Calculations on KSnP (P6_3mc, #186) with DFT-HSE06 yield a computed least direct gap of 1.52 eV, a computed band gap with spin-orbit coupling of 1.43 eV and a computed least direct gap with spin-orbit coupling of 1.51 eV.
With DFT-HSE06, we obtain for Na2CoH2F8 (C2/m, #12) a computed least direct gap of 3.83 eV.
With DFT-HSE06, we obtain for YInGa2Cl6 (R3, #146) a computed least direct gap of 3.89 eV and a computed band gap with spin-orbit coupling of 3.73 eV.
With DFT-HSE06, we obtain for RbInCrBr6 (P312, #149) a computed least direct gap of 0.92 eV.